DFT results

1. VFe4Au (F-43m), neutral Fe vacancy, 24-atom cell: PBEsol (remark: doubtful) density of states within about 0.4 eV of the Fermi level 0.874 states/eV per atom, spin polarisation near the Fermi level -13.99 %, net spin moment of the cell 22.81 μB, largest spin moment on one atom 2.161 μB
2. Al1 Cu1 Ni1(110) surface (I4mm, #107), d_slab = 10.3 Å: r2SCAN surface energy 1.64 J/m²
3. Hf2 Se4 Te2 Ti1, V_Hf^{×} defect (next to 3 Se and 3 Te) in a sheet, 27 atoms per supercell: r2SCAN (remark: doubtful) work function 5.58 eV
4. Ba2 Bi1 Fe1 O6 (I4/mmm, #139), H_i^{×} defect, 30 atoms per supercell: r2SCAN (remark: not the ground state) density of states within about 0.4 eV of the Fermi level 0.134 states/eV per atom, spin polarisation near the Fermi level 48.35 %, net spin moment of the cell 10.21 μB, largest spin moment on one atom 3.231 μB